Crystal, Symmetry, System, Functional, Remark, Cell volume per atom [Å³ per atom]
rhombohedral Al3NiW2, R-3m, uniaxially strained by -4.5% along [0001], HSE, -, 13
ScGa3O6, P-6m2, -, HSE, -, 11
trigonal Mn2LuSb2, P-3m1, -, GGA-PBEsol, doubtful, 22
trigonal Sn2Pb3MgSe6, P3m1, -, r²SCAN, -, 27